Calculated properties

DFT-PBEsol run on WRu3 (Pmmn) finished: formation energy per atom = -0.05 eV per atom
DFT-PBEsol run on Cs2PtI2Br2 (Pmm2, No. 25) finished: formation energy per atom = -1.21 eV per atom
PET-OMat-S (machine-learned potential) run on AgGa7 (Fm-3m, No. 225) (remark: without LO-TO splitting) finished: highest Γ-point phonon frequency = 135 cm^-1
LMBJ run on Mg3Cd3Se2Te4 (P3m1, No. 156) finished: harmonic mean of the directional hole effective masses = 0.470 mₑ
DFT-HSE06 run on Ba2ScO3F (P4/nmm, No. 129) finished: bulk modulus = 90 GPa
DFT-PBEsol run on Cs2FeCdC6N6 (Fm-3m, No. 225), P = 8 GPa finished: cell volume per atom = 17.0 A^3/atom
DFT-PBEsol run on Li2AgAsS4 (I-42m, No. 121) finished: ε(0) = 8.7
DFT-PBEsol run on ordered PbS0.4Se0.6 (R-3m, No. 166) finished: bulk modulus = 56 GPa
DFT-HSE06 run on PbTi2O5 (Pmmn), on the lattice of CaTi2O5 finished: calculated VBM–CBM gap = 3.44 eV
mBEEF run on Rb2HgSe (Fm-3m) finished: cell volume per atom = 37.3 A^3/atom
r²SCAN+D3(BJ)-ATM run on Tl6WO12 (R-3) finished: calculated minimum direct band gap = 0.559 eV
rev-vdW-DF2 run on ordered AlP0.2As0.8 (I-4m2, No. 119) finished: bulk modulus = 71 GPa